Simulation summary

NbMoSe4 (Pmma) by BEEF-vdW -> density of electronic states g(E) within roughly 0.4 eV on either side of the Fermi level 0.594 states/eV per atom
CaMg$_6$Cu$_6$ (C2/m), $\mathrm{Vac_{Mg}}^{0}$ defect (site 3 of 3), 26-atom cell by r2SCAN meta-GGA -> density of electronic states g(E) within roughly 0.4 eV on either side of the Fermi level 0.391 states/eV per atom